First-principles data

Within LAK on r2SCAN geometries, an O atom (bonded to 1 In, 1 Ga and 2 Zn; 2.42 Å from the defect) at an O vacancy holding one H (charge -1; as H on metal; the missing O was bonded to 2 In and 1 Zn; nearest metals In at 2.0 Å, In at 2.1 Å, Zn at 2.4 Å, Ga at 2.8 Å and Ga at 2.9 Å) in a-InGaZnO₄ (remark: such values missed their lab check; a learned potential made the glass; metals trap two of the electrons, and in HSE06 such forms are almost never as stable as charge +1) is found to have a quadrupole coupling C_Q of ¹⁷O of 2.64 MHz.